{"formula": "indium gallium nitride InGa25N4", "sg": "R-3m", "xc": "r2SCAN meta-GGA", "E_f [eV/atom]": 0.0}